Computed values

Fr<sub>4</sub>HgSb<sub>2</sub> (space group R-3m, #166) | r2SCAN+rVV10 | distance to the next valence band: 0.31 eV